Calculated properties

α-cristobalite SiO2(101) surface with 4.9 single silanol groups per nm², C atom (in C2H5S; bonded to 3 H and C) of the adsorbed product of the step OH* + EtSH → SEt* + H2O, areal coverage of 0.61 per square nanometer | PBEsol ΔSCF on r2SCAN+rVV10 geometries (remark: not checked against measurements; the product may have lower forms) | C 1s XPS chemical shift from C bound to 3 H and one C in gas-phase CH3CH2SH: -0.54 eV